{"compound": "tetragonal CuGe2MnPd", "space_group": "I-4m2, tetragonal", "method": "PBEsol+DMFT", "largest screened d-shell local moment in the paramagnetic phase [μB]": 3.753, "instantaneous d-shell moment (maximum over sites) [μB]": 3.856}
{"compound": "orthorhombic Al4RhW3", "space_group": "Cmmm, orthorhombic", "method": "PBEsol+DMFT", "largest screened d-shell local moment in the paramagnetic phase [μB]": 0.015, "instantaneous d-shell moment (maximum over sites) [μB]": 1.107, "quasi-particle mass in units of the bare band mass": 1.010}